First-principles data

According to MACE-MPA-0 (machine-learned potential), CaZn4Al2 (I4/mmm) has a bulk modulus of 54 GPa.